Computed values

Compound & Symmetry & System & Theory & Result \\
\hline
Sr$_{2}$PbW$_{3}$Si$_{3}$N$_{12}$ & P6$_{3}$, no. 173 & temperature: 300 & Boltzmann equation in PET-MAD, on a structure that the potential relaxed and DFT didn't & lattice thermal conductivity in its best direction at 300 K by the Boltzmann equation in a learned potential 1.72 W/(m K); lattice thermal conductivity in its worst direction at 300 K by the Boltzmann equation in a learned potential 0.94 W/(m K); ratio of the best direction's lattice thermal conductivity to the worst's at 300 K by the Boltzmann equation in a learned potential 1.83; mean width of the phonons, as a share of their frequency, at 300 K by the Boltzmann equation in a learned potential 2.85 %; share of the lattice thermal conductivity that is tunnelling between modes at 300 K by the Boltzmann equation in a learned potential 41.29 %; share of the heat-carrying phonons' scattering that is by four-phonon collisions at 300 K by the Boltzmann equation in a learned potential 13.2 % \\
KAl2GeAs & P63mc & temperature: 300 & Boltzmann equation in PET-MAD, on a structure that the potential relaxed and DFT didn't & lattice thermal conductivity in its best direction at 300 K by the Boltzmann equation in a learned potential 7.36 W/(m K); lattice thermal conductivity in its worst direction at 300 K by the Boltzmann equation in a learned potential 1.76 W/(m K); ratio of the best direction's lattice thermal conductivity to the worst's at 300 K by the Boltzmann equation in a learned potential 4.19; mean lattice thermal conductivity with one isotope of each element at 300 K by the Boltzmann equation in a learned potential 5.57 W/(m K); share of the lattice thermal conductivity that is tunnelling between modes at 300 K by the Boltzmann equation in a learned potential 1.59 %; share of the heat-carrying phonons' scattering that is by four-phonon collisions at 300 K by the Boltzmann equation in a learned potential 12.7 % \\